Simulation summary

We ran r²SCAN on In5Ge(010) surface (Cmmm) (8.2-Å-thick slab) and found that its mean NN distance is 3.104 Å, its film thickness (nucleus to nucleus) is 5.435 Å and its shortest nearest-neighbor distance is 3.017 Å.
We ran vdW-DF3-opt2 on the (010) surface of Pd2Ni3GeSi3 (Amm2) (5.4 Å film) (remark: doubtful: it includes the strain energy of another functional's geometry) and found that its E_surf is 1.9 J m-2.
When GaSc4N5(010) surface (Immm) (4.5-Å-thick slab) is calculated with SCAN+rVV10, the E_vac − E_CBM is 2.5 eV.
We ran HSE06 on a two-dimensional crystal of PtSnHfS6 (P312) (4-layer stack) (remark: doubtful: the cell may not be fully relaxed) and found that its calculated direct band gap is 2.386 eV.
We ran PET-OMat-S (machine-learned potential) on Ni2CoW2Si4 (Imm2) and found that its formation energy is -0.1 eV/atom.
When I substituting for S in Zr2PS2 (R-3m) (1 in 14) is calculated with r2SCAN+SOC (remark: doubtful: it includes the strain energy of another functional's geometry), the substitution energy E_sub is 0.6 eV.
We ran HISS on BiCoTlCl6(11-20) surface (P312) (10.0-Å-thick slab) and found that its calculated bandgap is 4.6 eV.
We ran HSE06 on SbAsP6 (R3) and found that its calculated bandgap is 1.4 eV.
We ran r2SCAN+rVV10 on Cu substituting for Ti in ramsdellite TiO2 (Pnma) (1 in 8) and found that its substitution energy E_sub is 10.0 eV.
We ran HSE06 on KFr3Br3Cl (Amm2) and found that its mean atomic volume is 47 Å3/atom.
When Bi2Ti3HfP2 (P3m1) is calculated with r²SCAN, the near-Fermi-level density of states (DOS, window half-width ≈ 0.2 eV) is 0.348 states/eV per atom.
When a Cd_Al center in B8 AlAs (1-in-24 replacement) is calculated with PET-MAD-S 1.6 (machine-learned potential), the substitution energy E_sub is 0.8 eV.
We ran BEEF-vdW on the (100) surface of Pt7SnSb2 (I4/mmm) (7.9 Å film) and found that its near-Fermi-level density of states (DOS, window half-width ≈ 0.2 eV) is 0.505 states/eV per atom.
We ran GGA-PBEsol on Al4GaP2Sb3 (Cm) and found that its incompressibility is 64 GPa.
We ran GW (G0W0 from r2SCAN) on an Ag_Zn center (site 2 of 2) in Zn4MgO5 (Immm) (1-in-20 replacement) and found that its calculated largest eigenvalue gap in the neighborhood of the Fermi level is 1.734 eV and its calculated E_LUMO − E_HOMO is 1.734 eV. In experiments on Zn0.8Mg0.2O (alloy, wurtzite, P63mc), the optical gap is 3.75 eV (film, 300 K, nominal composition, Mg fraction 0.1725 by EDX, Tauc plot of absorption).
We ran PET-OMat-S (machine-learned potential) on a Si_As center (site 2 of 2) in Ga2InP2As (P3m1) (1-in-6 replacement) and found that its substitution energy E_sub is 1.3 eV.
When a Zn_Ga center in Ga2Cu3Y (P6/mmm) (1-in-12 replacement) is calculated with EV93, the near-Fermi-level density of states (DOS, window half-width ≈ 0.4 eV) is 0.477 states/eV per atom.
When Zn2AuNi3 (P4/mmm) is calculated with PET-OMat-S (machine-learned potential) (remark: without LO-TO splitting), the maximum zone-center phonon frequency (no LO-TO splitting) is 233 cm-1.
When Al substituting for Si (site 5 of 6) in Ti3VSi8 (C2) (1 in 24) is calculated with r²SCAN, the lattice parameter along the a axis is 3.503 Å, the lattice parameter b is 13.28 Å, the unit cell dimension c is 7.144 Å, the average nearest-neighbor distance at the 8-coordinate dopant site is 2.646 Å and the relative change in mean atomic volume is 0.249 %.
When In substituting for Ga in LaCo3Ga2 (P6/mmm) (1 in 12) is calculated with GGA-PBEsol, the substitution energy E_sub is 1.1 eV.
When a neutral Pt_i center in PtCs2H4 (P42/mnm) (28-site supercell, all Δμ = 0 relative to the elemental phases) is calculated with vdW-DF3-opt1, the ΔEf is 1.3 eV.
We ran HSE06 on AlRuLa2O6(11-20) surface (R-3) (5.5-Å-thick slab) and found that its calculated bandgap is 2.8 eV.
When Nb4InB2P (P-6m2) is calculated with SG4 (remark: doubtful: it includes the strain energy of another functional's geometry), the formation energy is -0.7 eV/atom.
We ran PET-OMat-S (machine-learned potential) on a Se_Ga center in GaAgTe2 (I-42d) (1-in-8 replacement) and found that its substitution energy E_sub is 2.0 eV.